At the r2SCAN meta-GGA level, LiSi2B (P42/mnm) shows a K<sub>0</sub> of 100 GPa.
At the DFT (PBE) level, CeCoB<sub>4</sub> (Cmmm) shows a density of 6.76 g/cc, an energy relative to the most stable decomposition products of 62 meV atom⁻¹, an atomization energy per atom of 6.27 eV/atom and an electronic DOS g(E<sub>F</sub>) of 0.42 per eV per atom.